DFT results

With PBEsol, we obtain for a (100)-oriented FeNi5Ga2 surface (I4/mmm) (9.2 Å thick) a net moment of 0.53 μB/atom.
Calculations on the La_U defect in C14 Laves phase UNi2 (1/12 substitution) with PBEsol (remark: doubtful) yield a substitution energy of 0.39 eV.
With HSE06, we obtain for the (100) surface of AgCuHgSiS4 (I-4) (5.5 Å film) an ionization energy of 6.53 eV.
With SevenNet-l3i5 (machine-learned potential), we obtain for the Te_Al defect in Rh2O3(II)-type Al2O3 (1/16 substitution) a substitution energy of 8.63 eV.
With LDA, we obtain for a (100)-oriented CaZrP surface (P4/nmm) (14.4 Å thick) (remark: doubtful: it includes the strain energy of another functional's geometry) a surface energy of 1.43 J/m2.
With PBEsol, we obtain for the (110) surface of half-Heusler ZrIrAs (F-43m) (4.3 Å film) a surface energy of 1.84 J/m2.
With PBEsol, we obtain for a (010)-oriented MgCd3S3Se surface (Cm) (6.2 Å thick) a surface energy of 0.48 J/m2.
With rVV10, we obtain for the As_Te defect in 1T-SiTe2 (1/36 substitution) (remark: doubtful) a density of states within about 0.4 eV of the Fermi level of 0.511 states/eV per atom.